HfNiRhIn [No. 216] | DFT-r2SCAN | ε″ (interband, 0.5 eV): 84 | ε″ (interband, 0.75 eV): 38 | ε″ (interband, 1 eV): 31 | ε″ (interband, 1.25 eV): 20 | ε″ (interband, 1.5 eV): 14 | ε″ (interband, 2 eV): 11
Cu4InP10 [No. 160] | DFT-r2SCAN | ε″ (interband, 3 eV): 10 | ε″ (interband, 5 eV): 12
LaRuRhGa2 [No. 119] | DFT-r2SCAN | ε″ (interband, 0.5 eV): 55 | ε″ (interband, 0.75 eV): 50 | ε″ (interband, 1 eV): 34 | ε″ (interband, 1.25 eV): 35 | ε″ (interband, 1.5 eV): 30 | ε″ (interband, 2 eV): 23
Hf2CuAg3 [No. 99] | DFT-r2SCAN | ε″ (interband, 0.5 eV): 18 | ε″ (interband, 0.75 eV): 26 | ε″ (interband, 1 eV): 29 | ε″ (interband, 1.25 eV): 22 | ε″ (interband, 1.5 eV): 21 | ε″ (interband, 2 eV): 23
CaRhIr2Ga4 [No. 166] | DFT-r2SCAN | ε″ (interband, 3 eV): 13 | ε″ (interband, 5 eV): 5.6
Sr2Ga3Al4Ge [P-4m2] | DFT-r2SCAN | ε″ (interband, 0.5 eV): 30 | ε″ (interband, 0.75 eV): 23 | ε″ (interband, 1 eV): 19 | ε″ (interband, 1.25 eV): 17 | ε″ (interband, 1.5 eV): 19 | ε″ (interband, 2 eV): 27
BaLa4Sb5 [No. 71] | r2SCAN+rVV10 | ε″ (interband, 3 eV): 9.4 | ε″ (interband, 5 eV): 8.3
Ba2AlGe3 [No. 69] | DFT-r2SCAN | ε″ (interband, 3 eV): 10 | ε″ (interband, 5 eV): 6.6
SrSc4S6 [No. 63] | DFT-r2SCAN | ε″ (interband, 0.5 eV): 8.4 | ε″ (interband, 0.75 eV): 7.7 | ε″ (interband, 1 eV): 10 | ε″ (interband, 1.25 eV): 5.8 | ε″ (interband, 1.5 eV): 2.4 | ε″ (interband, 2 eV): 1.3
La3Ir2Pd2Si4 [No. 71] | DFT-r2SCAN | ε″ (interband, 3 eV): 11 | ε″ (interband, 5 eV): 8.3
YMg4Cu2 [Cmmm] | DFT-r2SCAN | ε″ (interband, 3 eV): 9.9 | ε″ (interband, 5 eV): 2.8
Au5Zn3 [No. 71] | DFT-r2SCAN | ε″ (interband, 3 eV): 6.6 | ε″ (interband, 5 eV): 4.3
CaPtAu [No. 74] | DFT-r2SCAN | ε″ (interband, 0.5 eV): 46 | ε″ (interband, 0.75 eV): 54 | ε″ (interband, 1 eV): 59 | ε″ (interband, 1.25 eV): 34 | ε″ (interband, 1.5 eV): 26 | ε″ (interband, 2 eV): 16
Hf2TaNb5 [I4/mmm] | DFT-r2SCAN | ε″ (interband, 3 eV): 17 | ε″ (interband, 5 eV): 17
CuNi4S8 [F-43m] | DFT-r2SCAN | ε″ (interband, 3 eV): 11 | ε″ (interband, 5 eV): 4.3
La2IrPtZn4 [No. 38] | DFT-r2SCAN | ε″ (interband, 3 eV): 16 | ε″ (interband, 5 eV): 6.7